First-principles data

CrV2C3 in P-6m2, no. 187
functional: r2SCAN meta-GGA
density: 5.86 g/cm³
energy above competing phases: 260 meV/atom
cohesive energy: 6.08 eV/atom
states at Fermi level: 0.47 per eV per atom

Ta6CN2 in P312, no. 149
functional: rev-vdW-DF2
density: 15.47 g/cm³
energy above competing phases: -13 meV/atom
states at Fermi level: 0.30 per eV per atom

Mn4Fe10AlB4 in P-42m
functional: r2SCAN meta-GGA
density: 7.13 g/cm³
energy above competing phases: 26 meV/atom
cohesive energy: 4.84 eV/atom
states at Fermi level: 0.49 per eV per atom

VTiO3 in R-3, no. 148
functional: r2SCAN meta-GGA
density: 4.74 g/cm³
energy above competing phases: -29 meV/atom
cohesive energy: 6.56 eV/atom

AlB2-type ZrB2 in P6/mmm, no. 191
functional: r2SCAN meta-GGA
density: 6.07 g/cm³
cohesive energy: 7.09 eV/atom
states at Fermi level: 0.092 per eV per atom
expt.: density 6.17 g/cm³ (AlB2 type), cohesive energy 484.15 kcal/mol (derived from the formation enthalpy)

RbC9 in P6/mmm, no. 191
functional: r2SCAN meta-GGA
density: 2.33 g/cm³
energy above competing phases: 18 meV/atom
cohesive energy: 6.96 eV/atom
states at Fermi level: 0.26 per eV per atom

Fe6P2H in Fm-3m, no. 225
functional: r2SCAN meta-GGA
density: 6.79 g/cm³
energy above competing phases: 139 meV/atom
cohesive energy: 4.22 eV/atom
states at Fermi level: 0.49 per eV per atom

Ni2YSi2 in P4/nmm, no. 129
functional: r2SCAN meta-GGA
density: 5.93 g/cm³
energy above competing phases: -59 meV/atom
cohesive energy: 5.42 eV/atom
states at Fermi level: 0.50 per eV per atom

MgTi2O4 in P41212
functional: r2SCAN meta-GGA
density: 4.01 g/cm³
energy above competing phases: 16 meV/atom
cohesive energy: 6.30 eV/atom
expt.: MgTi2O4 (spinel, Fd-3m): density 4.05 g/cm³ (pycnometry)

AlTi2N in R-3m, no. 166
functional: r2SCAN meta-GGA
density: 4.31 g/cm³
energy above competing phases: 68 meV/atom
cohesive energy: 5.66 eV/atom
states at Fermi level: 0.44 per eV per atom
expt.: AlTi2N (H phase, P63/mmc): density 4.3 g/cm³ (from X-ray lattice parameters)

Ti2Ge in I4/mcm, no. 140
functional: r2SCAN meta-GGA
density: 5.77 g/cm³
energy above competing phases: 60 meV/atom
cohesive energy: 5.03 eV/atom
states at Fermi level: 0.43 per eV per atom

Hf2ScBiO8 in P2, no. 3
functional: DFT (PBEsol)
density: 8.31 g/cm³
energy above competing phases: 44 meV/atom

Ti9C4 in P31m, no. 157
functional: r2SCAN meta-GGA
density: 4.53 g/cm³
energy above competing phases: 59 meV/atom
cohesive energy: 6.22 eV/atom
states at Fermi level: 0.57 per eV per atom

BePtTa in Pnma, no. 62
functional: r2SCAN meta-GGA
density: 15.83 g/cm³
energy above competing phases: -6 meV/atom
cohesive energy: 6.48 eV/atom
states at Fermi level: 0.63 per eV per atom

Ni4Co2Fe3Mn3 in P4/mmm, no. 123
functional: r2SCAN meta-GGA
density: 7.94 g/cm³
states at Fermi level: 0.50 per eV per atom

Nb2Ta2P3S in P-6m2, no. 187
functional: r2SCAN meta-GGA
density: 8.85 g/cm³
energy above competing phases: 38 meV/atom
cohesive energy: 6.29 eV/atom
states at Fermi level: 0.31 per eV per atom

TiCoB3 in Cmcm
functional: r2SCAN meta-GGA
density: 5.66 g/cm³
energy above competing phases: 34 meV/atom
cohesive energy: 6.35 eV/atom
states at Fermi level: 0.17 per eV per atom

ZnS2 in Pa-3, no. 205
functional: r2SCAN meta-GGA
density: 4.09 g/cm³
energy above competing phases: 145 meV/atom
cohesive energy: 2.97 eV/atom

TiTa8V in R-3m
functional: r2SCAN meta-GGA
density: 14.61 g/cm³
energy above competing phases: 68 meV/atom
cohesive energy: 7.26 eV/atom
states at Fermi level: 1.32 per eV per atom

Mg5Li2S6 in P4_2/nmc, no. 137
functional: r2SCAN meta-GGA
density: 1.99 g/cm³
energy above competing phases: 42 meV/atom
cohesive energy: 3.86 eV/atom

InTa2TiB4 in Pmmm, no. 47
functional: r2SCAN meta-GGA
density: 10.05 g/cm³
energy above competing phases: 223 meV/atom
cohesive energy: 6.61 eV/atom
states at Fermi level: 0.37 per eV per atom

Ni5ZnSi2 in Cmmm
functional: r2SCAN meta-GGA
density: 7.97 g/cm³
energy above competing phases: 73 meV/atom
cohesive energy: 4.65 eV/atom
states at Fermi level: 0.55 per eV per atom

SnTi2O in P6_3/mmc, no. 194
functional: r2SCAN meta-GGA
density: 6.54 g/cm³
energy above competing phases: 185 meV/atom
cohesive energy: 5.27 eV/atom
states at Fermi level: 0.58 per eV per atom

ZrTaSi in Fmmm
functional: r2SCAN meta-GGA
density: 9.56 g/cm³
energy above competing phases: 71 meV/atom
cohesive energy: 6.82 eV/atom
states at Fermi level: 0.51 per eV per atom